DFT results

compound	symmetry	system	theory	result
barium strontium ruthenium oxide BaSrRu2O6	Amm2	-	MACE-MPA-0 (machine-learned potential)	lowest q = 0 optical phonon frequency ν_opt (minus sign if imaginary) 79.94 cm^-1
scandium aluminum nitride Sc4Al3N7	R-3m	(0001) in-plane biaxial strain of -3%	DFT (PBEsol)	mean atomic volume 9 Å3/atom
HfNbSi2	Immm	-	optB88-vdW	DOS within ~0.2 eV of EF 0.401 states/eV per atom; average band velocity magnitude at EF 6.314 10⁵ m/s
W3NbO8	P2/m	-	DFT (PBE)	mean atomic volume 11 Å3/atom